Simulation summary

I⁺ fragment ion production via e⁻ + ReI₂ → ReI + I⁺ + 2e⁻ in the gas phase | ωB97M-V//ωB97X-D3(BJ) (remark: not checked against measurements; includes a large, rough spin-orbit shift; a ground state's spin is unsure) | thermochemical threshold energy at 0 K 13.68 eV
gas-phase ion-pair formation e⁻ + InMe(PH3) → InMe⁻ + PH3⁺ + e⁻ | ωB97M-V//ωB97X-D3(BJ) (remark: not checked against measurements) | thermochemical threshold energy at 0 K 9.87 eV
formation of the SbF₄⁺/F⁻ ion pair in electron collisions with free SbF₅ molecules | B2GP-PLYP-D3(BJ)//ωB97X-D3(BJ) (remark: not checked against measurements) | thermochemical threshold energy at 0 K 10.71 eV
Cl-loss channel forming SiCl₂(NH₂)⁻ in DEA to gaseous SiCl₃(NH₂) | r2SCAN-D4//ωB97X-D3(BJ) (remark: not checked against measurements) | thermochemical threshold energy at 0 K 2.61 eV
reaction CH₃Cl(g) + e⁻ → CH₂Cl⁺(g) + H(g) + 2e⁻ | PBE0-D3(BJ)//ωB97X-D3(BJ) | thermochemical threshold energy at 0 K 12.90 eV
formation of the SnBr⁺/F⁻ ion pair in electron collisions with free SnFBr molecules | r2SCAN-D4//ωB97X-D3(BJ) (remark: not checked against measurements) | thermochemical threshold energy at 0 K 8.95 eV
the gas-phase dissociative ionization e⁻ + TiCl2(NEt2) → TiCl(NEt2) + Cl⁺ + 2 e⁻ | r2SCAN-D4//ωB97X-D3(BJ) (remark: not checked against measurements) | thermochemical threshold energy at 0 K 17.94 eV
gas-phase dissociative electron attachment e⁻ + Hacnac → CH3C(O)CHC(CH3)NH⁻ + CH3, parent molecule: 4-methylamino-3-penten-2-one | CCSD(T)//ωB97X-D3(BJ) (remark: not checked against measurements) | thermochemical threshold energy at 0 K 0.91 eV
gas-phase dissociative electron attachment e⁻ + AlMe2(SMe) → AlMe(SMe)⁻ + CH3 | r2SCAN-D4//ωB97X-D3(BJ) (remark: not checked against measurements) | thermochemical threshold energy at 0 K 1.99 eV
reaction SnCl(OH)₂(g) + e⁻ → Sn(OH)₂⁺(g) + Cl(g) + 2e⁻ | CCSD(T)//ωB97X-D3(BJ) (remark: not checked against measurements) | thermochemical threshold energy at 0 K 11.31 eV
O-loss channel forming VH₂⁻ in DEA to gaseous V(O)H₂ | CCSD(T)//ωB97X-D3(BJ) (remark: not checked against measurements; some of this molecule's thresholds have a large triples correction) | thermochemical threshold energy at 0 K 5.96 eV
O-loss channel forming SnI₂⁻ in DEA to gaseous SnOI₂ | CCSD(T)//ωB97X-D3(BJ) (remark: not checked against measurements) | thermochemical threshold energy at 0 K 0.76 eV
Cl⁺ fragment ion production via e⁻ + MoO₂Cl(NH₂) → MoO₂(NH₂) + Cl⁺ + 2e⁻ in the gas phase | PBE0-D3(BJ)//ωB97X-D3(BJ) (remark: not checked against measurements) | thermochemical threshold energy at 0 K 17.26 eV
the gas-phase dissociative ionization e⁻ + GeMe3(SiH3) → GeMe3⁺ + SiH3 + 2 e⁻ | r2SCAN-D4//ωB97X-D3(BJ) (remark: not checked against measurements) | thermochemical threshold energy at 0 K 9.32 eV
gas-phase dissociative ionization e⁻ + SiH2(thf) → SiH(thf) + H⁺ + 2 e⁻, thf: tetrahydrofuran | CCSD(T)//ωB97X-D3(BJ) (remark: not checked against measurements) | thermochemical threshold energy at 0 K 16.91 eV
H-loss channel forming SiH(SH)⁻ in DEA to gaseous SiH₂(SH) | B2GP-PLYP-D3(BJ)//ωB97X-D3(BJ) (remark: not checked against measurements) | thermochemical threshold energy at 0 K 1.51 eV
OH⁻ + GeCl₂(OH) fragmentation channel in DEA to gaseous GeCl₂(OH)₂ | r2SCAN-D4//ωB97X-D3(BJ) (remark: not checked against measurements) | thermochemical threshold energy at 0 K 2.44 eV
dissociative (e,2e) reaction of gas-phase CaF yielding Ca⁺ and atomic F | r2SCAN-D4//ωB97X-D3(BJ) (remark: not checked against measurements) | thermochemical threshold energy at 0 K 11.72 eV
gas-phase dissociative ionization e⁻ + InCl2(NHtBu) → InCl2 + NHtBu⁺ (rearranged) + 2 e⁻ | B2GP-PLYP-D3(BJ)//ωB97X-D3(BJ) (remark: not checked against measurements) | thermochemical threshold energy at 0 K 7.69 eV
gas-phase dissociative ionization e⁻ + SnCl3(OtBu) → SnCl3⁺ + OtBu + 2 e⁻ | B2GP-PLYP-D3(BJ)//ωB97X-D3(BJ) (remark: not checked against measurements) | thermochemical threshold energy at 0 K 11.95 eV
the gas-phase dissociative ionization e⁻ + YH3 → YH2 + H⁺ + 2 e⁻ | B2GP-PLYP-D3(BJ)//ωB97X-D3(BJ) (remark: not checked against measurements) | thermochemical threshold energy at 0 K 16.54 eV
the gas-phase dissociative ionization e⁻ + BCl2(OMe) → BCl2 + OCH3⁺ (rearranged) + 2 e⁻ | ωB97M-V//ωB97X-D3(BJ) (remark: not checked against measurements) | thermochemical threshold energy at 0 K 13.03 eV
F-loss channel forming CH₂I⁻ in DEA to gaseous CH₂FI | PBE0-D3(BJ)//ωB97X-D3(BJ) (remark: not checked against measurements) | thermochemical threshold energy at 0 K 3.53 eV
the gas-phase dissociative ionization e⁻ + NbCl3 → NbCl2⁺ + Cl + 2 e⁻ | ωB97M-V//ωB97X-D3(BJ) (remark: not checked against measurements) | thermochemical threshold energy at 0 K 12.34 eV
gas-phase dissociative electron attachment e⁻ + GaCl2(NEt2) → GaCl2 + NEt2⁻ | B2GP-PLYP-D3(BJ)//ωB97X-D3(BJ) (remark: not checked against measurements) | thermochemical threshold energy at 0 K 2.58 eV
the gas-phase dissociative ionization e⁻ + ZnH(tBu) → Zn(tBu)⁺ + H + 2 e⁻ | B2GP-PLYP-D3(BJ)//ωB97X-D3(BJ) (remark: not checked against measurements) | thermochemical threshold energy at 0 K 9.60 eV
the gas-phase dissociative ionization e⁻ + SiF3(StBu) → SiF3⁺ + StBu + 2 e⁻ | ωB97M-V//ωB97X-D3(BJ) (remark: not checked against measurements) | thermochemical threshold energy at 0 K 13.15 eV
H-loss channel forming GaH₂(PH₃)⁻ in DEA to gaseous GaH₃(PH₃) | B2GP-PLYP-D3(BJ)//ωB97X-D3(BJ) (remark: not checked against measurements) | thermochemical threshold energy at 0 K 2.49 eV
formation of the InI₂⁺/H⁻ ion pair in electron collisions with free InHI₂ molecules | r2SCAN-D4//ωB97X-D3(BJ) (remark: not checked against measurements) | thermochemical threshold energy at 0 K 9.38 eV
gas-phase dissociative electron attachment e⁻ + GeMeBr2 → GeBr2 + CH3⁻ | B2GP-PLYP-D3(BJ)//ωB97X-D3(BJ) (remark: not checked against measurements) | thermochemical threshold energy at 0 K 1.34 eV
the gas-phase dissociative ionization e⁻ + SiMe2(OSiH3) → SiMe(OSiH3)⁺ + CH3 + 2 e⁻ | B2GP-PLYP-D3(BJ)//ωB97X-D3(BJ) (remark: not checked against measurements) | thermochemical threshold energy at 0 K 10.09 eV
reaction CoH(g) + e⁻ → Co⁺(g) + H⁻(g) + e⁻ | PBE0-D3(BJ)//ωB97X-D3(BJ) (remark: not checked against measurements) | thermochemical threshold energy at 0 K 9.53 eV